According to scalar-relativistic r²SCAN, an isolated neutral K–Nb atom pair (lowest electronic state found, the interaction energy over the bare nuclei's repulsion) (remark: not checked against measurements) has a screening function at an interatomic distance of 0.25 Å of 0.186, a screening function at an interatomic distance of 0.3 Å of 0.148, a screening function at an interatomic distance of 0.35 Å of 0.120, a screening function at an interatomic distance of 0.4 Å of 0.0954, a screening function at an interatomic distance of 0.45 Å of 0.0764 and a screening function at an interatomic distance of 0.5 Å of 0.0625.
At the scalar-relativistic r²SCAN level, an isolated pair of neutral La and W atoms (lowest electronic state found, the interaction energy over the bare nuclei's repulsion) (remark: not checked against measurements) shows a screening function at an interatomic distance of 0.9 Å of 0.00729 and a screening function at an interatomic distance of 1 Å of 0.00504.
At the scalar-relativistic r²SCAN level, an isolated pair of neutral Li and Ba atoms (lowest electronic state found, the interaction energy over the bare nuclei's repulsion) (remark: not checked against measurements) shows a screening function at an interatomic distance of 2.4 Å of 0.000435, a screening function at an interatomic distance of 2.6 Å of 0.000191, a screening function at an interatomic distance of 2.8 Å of -8.78e-05 and a screening function at an interatomic distance of 3 Å of -0.000264.
According to scalar-relativistic r²SCAN, an isolated neutral He–Rh atom pair (lowest electronic state found, the interaction energy over the bare nuclei's repulsion) (remark: not checked against measurements) has a screening function at an interatomic distance of 2.2 Å of 0.000322, a screening function at an interatomic distance of 2.4 Å of 0.000226, a screening function at an interatomic distance of 2.6 Å of 0.000160 and a screening function at an interatomic distance of 2.8 Å of 0.000111.
At the scalar-relativistic r²SCAN level, an isolated neutral Ne–Si atom pair (lowest electronic state found, the interaction energy over the bare nuclei's repulsion) (remark: not checked against measurements) shows a screening function at an interatomic distance of 2.4 Å of 0.000120, a screening function at an interatomic distance of 2.6 Å of 3.6e-05 and a screening function at an interatomic distance of 2.8 Å of -4.4e-06.
At the scalar-relativistic r²SCAN level, an isolated neutral Se–Bi atom pair (lowest electronic state found, the interaction energy over the bare nuclei's repulsion) (remark: not checked against measurements) shows a screening function at an interatomic distance of 0.8 Å of 0.0127, a screening function at an interatomic distance of 0.9 Å of 0.00882 and a screening function at an interatomic distance of 1 Å of 0.00614.
According to scalar-relativistic r²SCAN, an isolated neutral Ge–Y atom pair (lowest electronic state found, the interaction energy over the bare nuclei's repulsion) (remark: not checked against measurements) has a screening function at an interatomic distance of 0.7 Å of 0.0236, a screening function at an interatomic distance of 0.8 Å of 0.0161, a screening function at an interatomic distance of 0.9 Å of 0.0114, a screening function at an interatomic distance of 1 Å of 0.00828, a screening function at an interatomic distance of 1.1 Å of 0.00601 and a screening function at an interatomic distance of 1.2 Å of 0.00433.
According to scalar-relativistic r²SCAN, an isolated neutral Cl–Ba atom pair (lowest electronic state found, the interaction energy over the bare nuclei's repulsion) (remark: not checked against measurements) has a screening function at an interatomic distance of 0.6 Å of 0.0419, a screening function at an interatomic distance of 0.7 Å of 0.0295, a screening function at an interatomic distance of 0.8 Å of 0.0219, a screening function at an interatomic distance of 0.9 Å of 0.0167, a screening function at an interatomic distance of 1 Å of 0.0128 and a screening function at an interatomic distance of 1.1 Å of 0.00971.
According to scalar-relativistic r²SCAN, an isolated neutral He–S atom pair (lowest electronic state found, the interaction energy over the bare nuclei's repulsion) (remark: not checked against measurements) has a screening function at an interatomic distance of 0.05 Å of 0.718, a screening function at an interatomic distance of 0.07 Å of 0.644, a screening function at an interatomic distance of 0.1 Å of 0.550, a screening function at an interatomic distance of 0.125 Å of 0.485, a screening function at an interatomic distance of 0.15 Å of 0.430 and a screening function at an interatomic distance of 0.2 Å of 0.348.
At the scalar-relativistic r²SCAN level, an isolated pair of neutral He and Tc atoms (lowest electronic state found, the interaction energy over the bare nuclei's repulsion) (remark: not checked against measurements; r2SCAN's free Tc atom has a configuration that isn't the lowest in CCSD(T)) shows a screening function at an interatomic distance of 1.2 Å of 0.00660, a screening function at an interatomic distance of 1.3 Å of 0.00468, a screening function at an interatomic distance of 1.4 Å of 0.00348, a screening function at an interatomic distance of 1.5 Å of 0.00280, a screening function at an interatomic distance of 1.6 Å of 0.00225 and a screening function at an interatomic distance of 1.8 Å of 0.00137.
According to scalar-relativistic r²SCAN, an isolated neutral Sc–Cu atom pair (lowest electronic state found, the interaction energy over the bare nuclei's repulsion) (remark: not checked against measurements) has a screening function at an interatomic distance of 0.2 Å of 0.256, a screening function at an interatomic distance of 0.25 Å of 0.195, a screening function at an interatomic distance of 0.3 Å of 0.150, a screening function at an interatomic distance of 0.35 Å of 0.119, a screening function at an interatomic distance of 0.4 Å of 0.0961 and a screening function at an interatomic distance of 0.45 Å of 0.0790.
According to scalar-relativistic r²SCAN, an isolated neutral La–Os atom pair (lowest electronic state found, the interaction energy over the bare nuclei's repulsion) (remark: not checked against measurements; r2SCAN's free La atom has a configuration that isn't the lowest in CCSD(T); lacks spin-orbit coupling, which matters here) has a screening function at an interatomic distance of 1.1 Å of 0.00338, a screening function at an interatomic distance of 1.2 Å of 0.00223, a screening function at an interatomic distance of 1.3 Å of 0.00144, a screening function at an interatomic distance of 1.4 Å of 0.000893, a screening function at an interatomic distance of 1.5 Å of 0.000511 and a screening function at an interatomic distance of 1.6 Å of 0.000247.
According to scalar-relativistic r²SCAN, an isolated neutral He–Si atom pair (lowest electronic state found, the interaction energy over the bare nuclei's repulsion) (remark: not checked against measurements) has a screening function at an interatomic distance of 2 Å of 0.00120, a screening function at an interatomic distance of 2.2 Å of 0.000694, a screening function at an interatomic distance of 2.4 Å of 0.000378 and a screening function at an interatomic distance of 2.6 Å of 0.000197.
According to scalar-relativistic r²SCAN, an isolated neutral S–Fe atom pair (lowest electronic state found, the interaction energy over the bare nuclei's repulsion) (remark: not checked against measurements) has a screening function at an interatomic distance of 0.5 Å of 0.0686, a screening function at an interatomic distance of 0.6 Å of 0.0477, a screening function at an interatomic distance of 0.7 Å of 0.0325, a screening function at an interatomic distance of 0.8 Å of 0.0210, a screening function at an interatomic distance of 0.9 Å of 0.0138 and a screening function at an interatomic distance of 1 Å of 0.00931.
At the scalar-relativistic r²SCAN level, an isolated neutral Mn–Ag atom pair (lowest electronic state found, the interaction energy over the bare nuclei's repulsion) (remark: not checked against measurements) shows a screening function at an interatomic distance of 0.25 Å of 0.176, a screening function at an interatomic distance of 0.3 Å of 0.135, a screening function at an interatomic distance of 0.35 Å of 0.106, a screening function at an interatomic distance of 0.4 Å of 0.0844, a screening function at an interatomic distance of 0.45 Å of 0.0681 and a screening function at an interatomic distance of 0.5 Å of 0.0559.
According to scalar-relativistic r²SCAN, an isolated pair of neutral Ir and Hg atoms (lowest electronic state found, the interaction energy over the bare nuclei's repulsion) (remark: not checked against measurements) has a screening function at an interatomic distance of 1 Å of 0.00394 and a screening function at an interatomic distance of 1.1 Å of 0.00275.
At the scalar-relativistic r²SCAN level, an isolated pair of neutral Al and Ga atoms (lowest electronic state found, the interaction energy over the bare nuclei's repulsion) (remark: not checked against measurements) shows a screening function at an interatomic distance of 0.5 Å of 0.0685, a screening function at an interatomic distance of 0.6 Å of 0.0484, a screening function at an interatomic distance of 0.7 Å of 0.0333, a screening function at an interatomic distance of 0.8 Å of 0.0223, a screening function at an interatomic distance of 0.9 Å of 0.0153 and a screening function at an interatomic distance of 1 Å of 0.0108.
According to scalar-relativistic r²SCAN, an isolated pair of neutral P and As atoms (lowest electronic state found, the interaction energy over the bare nuclei's repulsion) (remark: not checked against measurements) has a screening function at an interatomic distance of 1.8 Å of -0.000888 and a screening function at an interatomic distance of 2 Å of -0.00120.
According to scalar-relativistic r²SCAN, an isolated neutral Ni–Hg atom pair (lowest electronic state found, the interaction energy over the bare nuclei's repulsion) (remark: not checked against measurements) has a screening function at an interatomic distance of 1.4 Å of 0.00130, a screening function at an interatomic distance of 1.5 Å of 0.000883, a screening function at an interatomic distance of 1.6 Å of 0.000590, a screening function at an interatomic distance of 1.8 Å of 0.000247, a screening function at an interatomic distance of 2 Å of 7.43e-05 and a screening function at an interatomic distance of 2.2 Å of -5.61e-06.
At the scalar-relativistic r²SCAN level, an isolated pair of neutral Cr and Os atoms (lowest electronic state found, the interaction energy over the bare nuclei's repulsion) (remark: not checked against measurements) shows a screening function at an interatomic distance of 0.3 Å of 0.115, a screening function at an interatomic distance of 0.35 Å of 0.0894, a screening function at an interatomic distance of 0.4 Å of 0.0695, a screening function at an interatomic distance of 0.45 Å of 0.0545, a screening function at an interatomic distance of 0.5 Å of 0.0435 and a screening function at an interatomic distance of 0.6 Å of 0.0284.
At the scalar-relativistic r²SCAN level, an isolated pair of neutral Si and Tc atoms (lowest electronic state found, the interaction energy over the bare nuclei's repulsion) (remark: not checked against measurements; r2SCAN's free Tc atom has a configuration that isn't the lowest in CCSD(T)) shows a screening function at an interatomic distance of 1.5 Å of 0.00125, a screening function at an interatomic distance of 1.6 Å of 0.000509, a screening function at an interatomic distance of 1.8 Å of -0.000403 and a screening function at an interatomic distance of 2 Å of -0.000832.
According to scalar-relativistic r²SCAN, an isolated neutral Rb–In atom pair (lowest electronic state found, the interaction energy over the bare nuclei's repulsion) (remark: not checked against measurements) has a screening function at an interatomic distance of 2.2 Å of 0.000243, a screening function at an interatomic distance of 2.4 Å of 0.000118, a screening function at an interatomic distance of 2.6 Å of 4.2e-05, a screening function at an interatomic distance of 2.8 Å of -2.01e-06 and a screening function at an interatomic distance of 3 Å of -3.55e-05.
At the scalar-relativistic r²SCAN level, an isolated neutral Mn–Re atom pair (lowest electronic state found, the interaction energy over the bare nuclei's repulsion) (remark: not checked against measurements; lacks spin-orbit coupling, which matters here) shows a screening function at an interatomic distance of 1.6 Å of 0.000155, a screening function at an interatomic distance of 1.8 Å of 4.09e-06, a screening function at an interatomic distance of 2 Å of -4.5e-05 and a screening function at an interatomic distance of 2.2 Å of -8.46e-05.
According to scalar-relativistic r²SCAN, an isolated pair of neutral C and Co atoms (lowest electronic state found, the interaction energy over the bare nuclei's repulsion) (remark: not checked against measurements) has a screening function at an interatomic distance of 0.35 Å of 0.138, a screening function at an interatomic distance of 0.4 Å of 0.113, a screening function at an interatomic distance of 0.45 Å of 0.0917 and a screening function at an interatomic distance of 0.5 Å of 0.0738.